First-principles data

Compound & Space group & Case & Theory & Result \\
\hline
LaCo6Si6 & R-3m & treated as non-magnetic & r²SCAN & ρ 6.41 g/cm³; E_coh 4.91 eV/atom; DOS(EF) 0.652 per eV per atom \\
InBH4 & Cmcm & - & r²SCAN & total mass fraction releasable as H2 3.11 % \\
Sn5Te4 & C2 & - & r²SCAN+rVV10 & average volume per atom 31.9 Å^3/atom \\
LiSr2IO6 & Fm-3m & - & r²SCAN & average volume per atom 12.3 Å^3/atom \\